| Crystal | Case | Method | Remark | +3/+1 thermodynamic transition level with respect to the VBM of bixbyite In$_2$O$_3$ [eV] |
|---|---|---|---|---|
| near-interfacial (V_O + H) defect in the a-Al$_2$O$_3$/bixbyite In$_2$O$_3$(001) heterostructure | in bixbyite In$_2$O$_3$, 7.3 Å from interface 1 | HSE | one site in one model; the passivant doesn't stay bonded at the defect; its depth differs with its charge; this method missed its lab check | 2.41 |